Computed values

The reaction O-Sn(tBu)(NMe2)2* + H2O → O-Sn(tBu)(NMe2)(OH)* + HNMe2 (co-reactant's ligand exchange; following O-H* + Sn(tBu)(NMe2)3 → O-Sn(tBu)(NMe2)2* + HNMe2; the grafted Sn is bonded to one O and one OH of the surface) on hydroxylated β-Ga2O3(010) surface (5.8 terminal OH nm⁻², 5.8 bridging OH nm⁻²) (in-plane supercell area 1.37 nm²) was studied in r2SCAN+rVV10, where its net Bader charge of the reacting Sn atom at the saddle point equals 2.07 e and its net Bader charge of the reacting N atom at the saddle point equals -1.20 e.

Within r2SCAN+rVV10, the reaction (O)2Sn(NMe2)2* + H2O → (O)2Sn(NMe2)(OH)* + HNMe2 (co-reactant's ligand exchange; following O-H* + Sn(NMe2)4 → O-Sn(NMe2)3* + HNMe2 and then O-H* + O-Sn(NMe2)3* → (O)2Sn(NMe2)2* + HNMe2; the grafted Sn is bonded to two O of the surface) on OH-covered a-SiO2 with 4.1 OH sites per nm² (A_cell = 1.45 nm²) (remark: one patch of a glass that a learned potential made; charges from the smooth valence density) is found to have a q_Bader(reacting Sn) at the TS of 2.31 e and a q_Bader(reacting N) at the TS of -1.21 e.